Calculated properties

gaseous Ni(CO)2, name: dicarbonylnickel by binary-encounter-Bethe (BEB) theory on Hartree-Fock orbitals with an ωB97M-V threshold (remark: not checked against measurements; its ionization threshold is unsure; Hartree-Fock's electronic state may differ from DFT's) → total electron-impact ionization cross section at 50 eV 7.11 Å², total electron-impact ionization cross section at 70 eV 8.18 Å², total electron-impact ionization cross section at 100 eV 8.66 Å², total electron-impact ionization cross section at 200 eV 8.00 Å², total electron-impact ionization cross section at 500 eV 5.45 Å², total electron-impact ionization cross section at 1000 eV 3.54 Å²
gaseous W(C2Me2)(CO)4, name: (2-butyne)tetracarbonyltungsten by binary-encounter-Bethe (BEB) theory on Hartree-Fock orbitals with an ωB97M-V threshold (remark: not checked against measurements; Hartree-Fock's electronic state may differ from DFT's) → total electron-impact ionization cross section at 50 eV 22.3 Å², total electron-impact ionization cross section at 70 eV 24.2 Å², total electron-impact ionization cross section at 100 eV 24.1 Å², total electron-impact ionization cross section at 200 eV 19.9 Å², total electron-impact ionization cross section at 500 eV 12.1 Å², total electron-impact ionization cross section at 1000 eV 7.42 Å²
gaseous Sn(OtBu)3, name: tris(tert-butoxo)tin by binary-encounter-Bethe (BEB) theory on Hartree-Fock orbitals with an ωB97M-V threshold (remark: not checked against measurements) → total electron-impact ionization cross section at 50 eV 35.5 Å², total electron-impact ionization cross section at 70 eV 38.3 Å², total electron-impact ionization cross section at 100 eV 37.9 Å², total electron-impact ionization cross section at 200 eV 30.5 Å², total electron-impact ionization cross section at 500 eV 18.1 Å², total electron-impact ionization cross section at 1000 eV 11.0 Å²
gaseous Ir(Me-amd)(CO), name: carbonyl(N,N'-dimethylacetamidinato)iridium by binary-encounter-Bethe (BEB) theory on Hartree-Fock orbitals with an ωB97M-V threshold (remark: not checked against measurements; Hartree-Fock's electronic state may differ from DFT's) → total electron-impact ionization cross section at 50 eV 21.7 Å², total electron-impact ionization cross section at 70 eV 23.2 Å², total electron-impact ionization cross section at 100 eV 22.9 Å², total electron-impact ionization cross section at 200 eV 18.6 Å², total electron-impact ionization cross section at 500 eV 11.1 Å², total electron-impact ionization cross section at 1000 eV 6.77 Å²
gaseous InH(OMe), name: hydrido(methoxo)indium by binary-encounter-Bethe (BEB) theory on Hartree-Fock orbitals with an ωB97M-V threshold (remark: not checked against measurements) → total electron-impact ionization cross section at 50 eV 8.27 Å², total electron-impact ionization cross section at 70 eV 8.89 Å², total electron-impact ionization cross section at 100 eV 8.81 Å², total electron-impact ionization cross section at 200 eV 7.30 Å², total electron-impact ionization cross section at 500 eV 4.50 Å², total electron-impact ionization cross section at 1000 eV 2.80 Å²
gaseous Mo(C2H4)(CO), name: carbonyl(ethylene)molybdenum by binary-encounter-Bethe (BEB) theory on Hartree-Fock orbitals with an ωB97M-V threshold (remark: not checked against measurements; Hartree-Fock's electronic state may differ from DFT's; a ground state's spin is unsure) → total electron-impact ionization cross section at 50 eV 13.3 Å², total electron-impact ionization cross section at 70 eV 13.9 Å², total electron-impact ionization cross section at 100 eV 13.5 Å², total electron-impact ionization cross section at 200 eV 10.8 Å², total electron-impact ionization cross section at 500 eV 6.38 Å², total electron-impact ionization cross section at 1000 eV 3.88 Å²
gaseous InMe(NEt2), name: (diethylamido)(methyl)indium by binary-encounter-Bethe (BEB) theory on Hartree-Fock orbitals with an ωB97M-V threshold (remark: not checked against measurements) → total electron-impact ionization cross section at 50 eV 19.1 Å², total electron-impact ionization cross section at 70 eV 20.3 Å², total electron-impact ionization cross section at 100 eV 19.8 Å², total electron-impact ionization cross section at 200 eV 15.8 Å², total electron-impact ionization cross section at 500 eV 9.43 Å², total electron-impact ionization cross section at 1000 eV 5.76 Å²
gaseous In(NHMe), name: (methylamido)indium by binary-encounter-Bethe (BEB) theory on Hartree-Fock orbitals with an ωB97M-V threshold (remark: not checked against measurements) → total electron-impact ionization cross section at 50 eV 9.66 Å², total electron-impact ionization cross section at 70 eV 10.1 Å², total electron-impact ionization cross section at 100 eV 9.75 Å², total electron-impact ionization cross section at 200 eV 7.83 Å², total electron-impact ionization cross section at 500 eV 4.72 Å², total electron-impact ionization cross section at 1000 eV 2.91 Å²
gaseous Zr(OiPr), name: isopropoxozirconium by binary-encounter-Bethe (BEB) theory on Hartree-Fock orbitals with an ωB97M-V threshold (remark: not checked against measurements; Hartree-Fock's electronic state may differ from DFT's) → total electron-impact ionization cross section at 50 eV 14.6 Å², total electron-impact ionization cross section at 70 eV 15.0 Å², total electron-impact ionization cross section at 100 eV 14.4 Å², total electron-impact ionization cross section at 200 eV 11.2 Å², total electron-impact ionization cross section at 500 eV 6.55 Å², total electron-impact ionization cross section at 1000 eV 3.97 Å²
gaseous InCpMe, name: (cyclopentadienyl)(methyl)indium by binary-encounter-Bethe (BEB) theory on Hartree-Fock orbitals with an ωB97M-V threshold (remark: not checked against measurements) → total electron-impact ionization cross section at 50 eV 17.8 Å², total electron-impact ionization cross section at 70 eV 18.6 Å², total electron-impact ionization cross section at 100 eV 18.0 Å², total electron-impact ionization cross section at 200 eV 14.2 Å², total electron-impact ionization cross section at 500 eV 8.43 Å², total electron-impact ionization cross section at 1000 eV 5.15 Å²
gaseous GeH2Et, name: ethyldihydridogermanium by binary-encounter-Bethe (BEB) theory on Hartree-Fock orbitals with an ωB97M-V threshold (remark: not checked against measurements) → total electron-impact ionization cross section at 50 eV 9.75 Å², total electron-impact ionization cross section at 70 eV 10.0 Å², total electron-impact ionization cross section at 100 eV 9.45 Å², total electron-impact ionization cross section at 200 eV 7.18 Å², total electron-impact ionization cross section at 500 eV 4.07 Å², total electron-impact ionization cross section at 1000 eV 2.43 Å²
gaseous Sn(OMe), name: methoxotin by binary-encounter-Bethe (BEB) theory on Hartree-Fock orbitals with an ωB97M-V threshold (remark: not checked against measurements) → total electron-impact ionization cross section at 50 eV 8.60 Å², total electron-impact ionization cross section at 70 eV 8.77 Å², total electron-impact ionization cross section at 100 eV 8.31 Å², total electron-impact ionization cross section at 200 eV 6.40 Å², total electron-impact ionization cross section at 500 eV 3.69 Å², total electron-impact ionization cross section at 1000 eV 2.22 Å²